transition-state theory on rev-vdW-DF2//r²SCAN+rVV10 (no better than guessing on published processes) run on Ru(0001) (bare) vs. AlN(0001) (top Al sites: 3/4 NH2, 1/4 NH3), initial uptake of tricarbonyl(trimethylenemethane)ruthenium after the inhibitor 3-hexyne (100 Pa; a layer with a one-molecule gap in each cell wherever it stays), precursor pressure of 10 Pa (remark: this method missed its lab check on sticking probabilities; first steps on ideal surfaces, not a film's selectivity; this approach missed its lab check on selectivity; uptake on AlN may be too low; uptake on Ru(0001) is rough) finished: base-10 logarithm of the uptake rate on Ru(0001) relative to AlN at 150 °C = 4.8, base-10 logarithm of the uptake rate on Ru(0001) relative to AlN at 250 °C = 3.6, base-10 logarithm of the uptake rate on Ru(0001) relative to AlN at 350 °C = 2.8